formula	system	method	remark	result
SiO2 on GaN(1-100)	N atom (bonded to 1 Si at 1.76 Å and 3 Ga at 1.92 to 2.02 Å; 2.0 Å from the defect's centre; 0.9 Å into the GaN from the interface) at a Ga dangling bond (backed by three N) (charge 0; spin moment 1 μB; 0.6 Å into the GaN from the interface) in a stack	HSE06 ΔSCF	atoms' shifts narrowly missed their lab check; one small model of the interface; the mean of any spin-split line	N 1s binding energy shift referenced to the average in the interior of defect-free GaN -0.08 eV
Si4O5N2 on Si(001)	N atom (bonded to 3 Si at 1.74 to 1.87 Å; 2.6 Å from the defect's centre; 1.9 Å into the amorphous Si4O5N2 from the interface) at a Si dangling bond (backed by three Si, a centre of the Pb family) with added OH (charge 0; 0.7 Å into the Si from the interface) in a stack	HSE06 ΔSCF	atoms' shifts narrowly missed their lab check; one small model of the interface	N 1s XPS peak shift toward higher binding energy from the average position inside the amorphous Si<sub>4</sub>O<sub>5</sub>N<sub>2</sub> before the defect is introduced 0.19 eV
a-HfO<sub>2</sub> with OH coverage of 6.7 nm⁻²	N atom (in C12H33HfN4; bonded to 2 C and Hf; one of 3 alike) of reacted Hf(NEtMe)4 (turned into C12H33HfN4 (with H from the slab, on O)), at a coverage of 0.42/nm²	r2SCAN ΔSCF on r2SCAN+rVV10 geometries	not checked against measurements; one small patch, and a learned potential made the glass; other products may be lower	binding-energy offset of the N 1s photoemission line from that of N bonded to one Hf and 2 C in Hf(NMeEt)4 gas -1.20 eV; initial-state N 1s binding energy shift with respect to N bound to 2 C and Hf in gaseous TEMAH -0.51 eV; contribution of final-state effects to the N 1s XPS shift relative to nitrogen bonded to 2 C and Hf in gaseous tetrakis(ethylmethylamido)hafnium -0.69 eV
clean AlN(10-10) surface	N atom (in H3N2; bonded to 2 H and N, and to Al of the surface; donating an H bond to N) of the adsorbed product of the step N2H4 → NHNH2* + H* (N2H4 dissociates at a bond to H), at a coverage of 1.08/nm²	HSE06 ΔSCF on r2SCAN+rVV10 geometries	not checked against measurements; the product may have lower forms	N 1s binding energy shift relative to N bonded to 2 H and N in gas-phase N<sub>2</sub>H<sub>4</sub> -0.24 eV